{"formula": "Sc6Al2O", "sg": "Fm-3m, no. 225", "xc": "PBEsol", "V/N [A^3/atom]": 18.6}
{"formula": "ZnTiO3", "sg": "Cmc21, no. 36", "case": "+3% strain along the [010] axis, no transverse cell relaxation", "xc": "r2SCAN", "⟨ε_∞⟩": 5.408, "directionally averaged long-wavelength refractive index": 2.325}
{"formula": "K3RbZnAs2", "sg": "R3m, no. 160", "xc": "SevenNet-0 (machine-learned potential)", "V/N [A^3/atom]": 38.8}
{"formula": "Pb2ZnSn3S6", "sg": "C2/m", "case": "on the lattice of Pb2CdSn3S6", "xc": "PBEsol", "average nearest-neighbour interatomic distance [Å]": 2.633, "avg. NN distance at the Zn site (6 neighbors) [Å]": 2.669}
{"formula": "ZrNbGe2Sb2", "sg": "P4mm, no. 99", "xc": "r2SCAN", "unit cell dimension a [Å]": 3.773, "lattice parameter c [Å]": 8.482, "density ρ [g/cm3]": 7.878, "average nearest-neighbour interatomic distance [Å]": 2.805}
{"formula": "SrAl2O4", "sg": "Fd-3m", "xc": "r2SCAN", "minimum optical phonon frequency ω_min at the Γ point (imaginary modes negative) [cm^-1]": 140.8, "⟨ε_∞⟩": 3.275, "directionally averaged long-wavelength refractive index": 1.810, "birefringence (n_e − n_o)": 0.000, "experimental value": "SrAl2O4 (P21): refractive index 1.649 (at 589 nm, least principal value)"}
{"formula": "Ta3W2Nb", "sg": "P4/mmm", "xc": "PBEsol+DMFT", "calculated energy gap [eV]": 0.00}
{"formula": "CsKRb2Mg4P4", "sg": "I4mm, no. 107", "case": "+2% biaxial strain parallel to (100)", "xc": "r2SCAN", "strain energy E_s [meV per atom]": 4.042, "mean in-plane stress (negative in compression) [GPa]": 1.125}
{"formula": "Heusler CeAu2In", "xc": "PBEsol+SOC", "magnetic moment per atom [μ_B/atom]": 0.12}
{"formula": "In3AlP3Sb", "sg": "Pmm2, no. 25", "case": "+2% biaxial strain parallel to (100)", "xc": "LDA", "remark": "doubtful: the gap is so narrow that the bands may be crossed or inverted", "calculated lowest direct band-gap energy E_dir [eV]": 0.023}
{"formula": "Cs2KIrH6", "sg": "Fm-3m, no. 225", "xc": "PBEsol", "minimum optical phonon frequency ω_min at the Γ point (imaginary modes negative) [cm^-1]": 68.80}
{"formula": "In5PSb4", "sg": "R3m, no. 160", "case": "+1.5% biaxial strain parallel to (0001)", "xc": "BLYP", "V/N [A^3/atom]": 38.0}
{"formula": "Ti4CN3", "sg": "Pmmm, no. 47", "xc": "LDA", "V/N [A^3/atom]": 9.3}
{"formula": "ZnTaN2", "sg": "P4/mmm", "xc": "r2SCAN", "density of states within about 0.2 eV of the Fermi energy [states/eV per atom]": 0.196, "average Fermi velocity [10⁵ m/s]": 8.394, "orientationally averaged unscreened plasma frequency [eV]": 6.314, "Drude ħω_p (ab-plane component) [eV]": 6.715, "c-axis unscreened plasma energy [eV]": 5.426, "ρ × λ (directional average) [10⁻¹⁶ Ω m²]": 11.44}
{"formula": "Ti2Au2CuZnAl2", "sg": "P-4m2", "xc": "r2SCAN", "density ρ [g/cm3]": 9.068, "average nearest-neighbour interatomic distance [Å]": 2.700, "unit cell dimension a [Å]": 4.430, "lattice parameter c [Å]": 6.277, "avg. NN distance at the Ti site (8 neighbors) [Å]": 2.714}
{"formula": "Nb2Ni4Al3Ge3", "sg": "I4/mmm, no. 139", "xc": "r2SCAN", "formation energy per atom [eV/atom]": -0.32}